Computed values

compound	system	method	remark	result
Au at the Σ5 (210)[001] symmetric tilt grain boundary in bcc Mo	one solute atom per 0.89 nm²	PBEsol	only its sign in r2SCAN was checked against measurements	Rice-Wang change in work of separation per solute atom, solute left in its as-cleaved position (negative if embrittling) -0.27 eV
B-doped Σ13 (320)[001] symmetric tilt grain boundary in fcc Cu	solute concentration at the boundary of 1 atom/0.69 nm²	PBEsol	only its sign in r2SCAN was checked against measurements	free-surface minus interface segregation energy per solute atom (Rice-Wang, negative = embrittling), with the most stable site on either fracture surface 0.58 eV
Si in place of Hf at the (-111) twin boundary in m-HfO2	q = 0, 1 solute atom per 1.32 nm²	HSE06	not checked against measurements	Rice-Wang change in work of separation per solute atom, solute left in its as-cleaved position (negative if embrittling) 2.56 eV
F_i at the Σ3 (111)[1-10] STGB in CsCl-type RuAl	solute concentration at the boundary of 1 atom/0.62 nm²	PBEsol	not checked against measurements; the fracture surfaces are metastable	Rice-Wang change in work of separation per solute atom, solute left in its as-cleaved position (negative if embrittling) -2.67 eV
boron substituted on a Si site at the CSL interface between C54-type TiSi2(001) and Ta-terminated WC-type TaN(0001)	1 solute per 1.38 nm², 7:19 surface-cell coincidence, twist 4.2°, TaN strain -1.2% and -1.8%, axes set so that a < b < c	RPBE	the same calculation in r2SCAN missed its lab check; an idealized interface, with no sites tried inside the TaN; the conductor would break within itself first	Rice-Wang strengthening energy per solute atom (positive = strengthening, negative = embrittling), solute remaining on the TaN surface 0.14 eV
Zr at the Ir(111)/TaN(0001) coincidence interface with Ta-terminated WC-type TaN	1 solute per 1.02 nm², 16:13 surface unit cell match, twist angle 13.9°, TaN strain 2.7% and 2.7%	RPBE	the same calculation in r2SCAN missed its lab check; an idealized interface, with no sites tried inside the TaN; the conductor would break within itself first	Rice-Wang strengthening energy per solute atom (positive = strengthening, negative = embrittling), solute remaining on the TaN surface 1.89 eV
interstitial O at the (101) twin boundary in MnP-type NiSi	one solute atom per 1.01 nm²	r2SCAN	not checked against measurements; the fracture surfaces are metastable	Rice-Wang change in work of separation per solute atom, solute left in its as-cleaved position (negative if embrittling) -0.28 eV; change in work of separation per unit area (solute left in its as-cleaved position) -0.04 J/m²; free-surface segregation energy from its most stable form, which pushes one Ni off its site into an interstice, in bulk NiSi (negative if bound) (solute left where the cleavage finds it) -2.21 eV
F segregated to the (21-31) twin boundary of hcp Ru	solute concentration at the boundary of 1 atom/0.93 nm²	RPBE	only its sign in r2SCAN was checked against measurements	Rice-Wang change in work of separation per solute atom, solute left in its as-cleaved position (negative if embrittling) -3.28 eV
magnesium at the Σ9 (114)[1-10] symmetric tilt grain boundary in fcc iridium	solute concentration at the boundary of 1 atom/1.25 nm²	r2SCAN	only its sign was checked against measurements; the parted cell's thin grains changed as it relaxed	free-surface minus interface segregation energy per solute atom (Rice-Wang, negative = embrittling), with the most stable site on either fracture surface -0.70 eV; change in work of separation per area, solute in the most favourable surface site on either side of the fracture -0.09 J/m²
Co substituting for Ru at the coincidence interface of RuAl(110) with Ta-terminated WC-type TaN(0001)	one solute atom per 1.51 nm², matched at 6:10 surface cells, rotated by 24.7°, TaN strained by 1.6% and -0.5%	RPBE	the same calculation in r2SCAN missed its lab check; an idealized interface, with no sites tried inside the TaN; the conductor would break within itself first	Rice-Wang strengthening energy per solute atom (positive = strengthening, negative = embrittling), solute remaining on the RuAl surface 0.07 eV
V at the coincidence interface of Mo(110) with bcc Ta(110)	one solute atom per 0.63 nm², matched at 9:8 surface cells, rotated by 19.5°, Ta strained by 1.1% and 1.1%	RPBE	the same calculation in r2SCAN missed its lab check; an idealized interface, with no sites tried inside the Ta; an atom of the conductor has entered the other material	solute-induced change in the work of separation per solute atom in the Rice-Wang model, solute on the Ta side after fracture (negative = embrittling) 1.19 eV
indium at the coincidence-lattice interface of ruthenium (0001) with the titanium-terminated (111) face of TiN	1 solute per 1.01 nm², 16:13 surface unit cell match, twist angle 13.9°, TiN strain 0.3% and 0.3%	r2SCAN	this method missed its lab check; an idealized interface, with no sites tried inside the TiN; the conductor would break within itself first	Rice-Wang strengthening energy per solute atom (positive = strengthening, negative = embrittling), solute remaining on the TiN surface -0.89 eV; change in work of separation per unit area, solute on the TiN fracture surface -0.14 J/m²